Computed values

## Pt5Au4 (I4/mmm), neutral Au vacancy, 27-atom cell
PBEsol results
density of states within about 0.4 eV of the Fermi energy: 1.058 states/eV per atom

## Rh5CoAl4, (110)-cut slab, approximately 8 Å thick, with Ni on the outermost Al sites
PBEsol results
density of states within about 0.2 eV of the Fermi energy: 1.413 states/eV per atom
spin polarization ratio near the Fermi energy: -36.83 %
max. atomic spin moment ms: 2.108 μB

## hexagonal Mg7Ga4 (P-6m2, hexagonal), tin-on-gallium substitution (SnGa) (11-fold site), 1 out of 12
sX-LDA results
density of states within about 0.4 eV of the Fermi energy: 0.296 states/eV per atom

## monoclinic TiIrAu (C2/m, monoclinic), (100) slab, film thickness 4.4 Å
r²SCAN+SOC results
remark: doubtful: it includes the strain energy of another functional's geometry
surface energy γ: 1.8 J/m²

## orthorhombic InGa2P2Sb (Imm2, orthorhombic), (010) slab, film thickness 4.1 Å
r2SCAN results
average nearest-neighbor distance ⟨dNN⟩: 2.389 Å
height difference between the highest and lowest nuclei in the film: 5.764 Å
smallest interatomic separation: 2.273 Å

## tetragonal K2CdGeO4 (I-4, tetragonal), (100) slab, film thickness 14.7 Å
r2SCAN results
ionization potential: 5.8 eV

## rhombohedral Sc4RhPdGa2 (R-3m, rhombohedral), tungsten-on-scandium substitution (WSc) (next to 4 Ga, 3 Pd and 1 Rh), 1 out of 16
LDA results
density of states within about 0.4 eV of the Fermi energy: 0.656 states/eV per atom

## ordered PtS0.5Se1.5, indium-on-platinum substitution (InPt) (next to 6 Se) in a sheet, 1 out of 12
r2SCAN results
remark: doubtful
vacuum work function: 6.1 eV

## trigonal Y3PdZn3Si2 (P31m, trigonal)
r²SCAN+D3(BJ) results
density of states within about 0.4 eV of the Fermi energy: 0.392 states/eV per atom

## TlSe-type In0.5Ga0.5Se
PBEsol results
density of states within about 0.2 eV of the Fermi energy: 0.103 states/eV per atom

## monoclinic ZnBF5 (C2/c, monoclinic), mercury-on-zinc substitution (HgZn), 1 out of 4
HSE06 results
mean dopant–neighbour distance over the 2 closest atoms: 2.029 Å
ΔV_atom/V_atom: 6.056 %

## cubic AlVO4 (F-43m, cubic), titanium-on-vanadium substitution (Ti(V)), x_Ti = 25%
mBEEF results
total magnetic moment per cell: 1 μB
max. atomic spin moment ms: 0.171 μB